DFT results

## trigonal As1 B1 In1 N1 (No. 156)
r2SCAN results
volume: 15.0 Å³/atom